Calculations on the (0001) surface of CaSiTeO6 (space group P312) with r2SCAN yield a γ_surf of 1.15 J m-2.
With r2SCAN, we obtain for NiPd3Si4(012) (space group #11) (non-spin-polarized) a γ_surf of 1.29 J m-2.
With r²SCAN+rVV10, we obtain for Sn2TeSe(10-1) (space group #14) a γ_surf of 0.33 J m-2.
With r²SCAN+rVV10, we obtain for RbCuSe(11-20) (space group #187) a γ_surf of 0.42 J m-2.
Calculations on GaAlSi2As2(10-11) (space group #186) with r²SCAN+rVV10 (remark: may be polar) yield a γ_surf of 1.18 J m-2.
With r2SCAN, we obtain for Pt2Al(100) (space group #225) a γ_surf of 1.97 J m-2.
Calculations on SnBi2Sb2(20-25) (space group #166) with r²SCAN+rVV10 yield a γ_surf of 0.40 J m-2.
With r2SCAN, we obtain for the (110) surface of Sc3GaC (space group Pm-3m) a γ_surf of 1.73 J m-2.
Calculations on the (11-1) surface of CH2ClF (space group P21) with r²SCAN+rVV10 yield a γ_surf of 0.19 J m-2.
With r2SCAN, we obtain for the (20-3) surface of Zr6Ti2Re (space group C2/m) a γ_surf of 1.88 J m-2.
Calculations on LaTiO2N(121) (space group #24) with r2SCAN yield a γ_surf of 1.35 J m-2.
With r2SCAN, we obtain for the (010) surface of KCo2Te2 (space group Cmmm) (remark: may be polar) a γ_surf of 0.59 J m-2.
Calculations on Ca6CBi2(0001) (space group #164) with r2SCAN yield a γ_surf of 0.47 J m-2.
Calculations on the (310) surface of Zn10Ni3O16 (space group C2/m) (no spin) with r²SCAN+U yield a γ_surf of 1.10 J m-2.
With PBEsol, we obtain for the (110) surface of TiNbRu2 (space group Fm-3m) a γ_surf of 2.31 J m-2.
Calculations on Ca3AlN(111) (space group #221) with r2SCAN yield a γ_surf of 0.65 J m-2.
With r2SCAN, we obtain for the (001) surface of Hf2Al3 (space group Fdd2) a γ_surf of 2.16 J m-2.
Calculations on the (010) surface of FeAs2 (space group Pnnm) (no spin) with r2SCAN yield a γ_surf of 1.41 J m-2.
Calculations on the (001) surface of coesite (SiO2) (space group C2/c) with r2SCAN (remark: may be polar) yield a γ_surf of 2.22 J m-2. As measured, SiO2 (phase not stated) has a mean surface energy of 0.307 J/m² (silica).
Calculations on WMoO2S2(012) (space group #26) with r²SCAN+rVV10 (remark: may be polar) yield a γ_surf of 1.30 J m-2.
With r2SCAN, we obtain for the (01-15) surface of ScTi2B4C (space group R-3m) a γ_surf of 2.95 J m-2.
With r2SCAN, we obtain for Ba2Sc2O5(001) (space group #123) a γ_surf of 0.82 J m-2.
With r²SCAN+rVV10, we obtain for VSbO4(301) (space group #141) (remark: perhaps lowered by a distortion) a γ_surf of 0.29 J m-2.
Calculations on Ta2IrB2(301) (space group #127) with r2SCAN yield a γ_surf of 3.11 J m-2.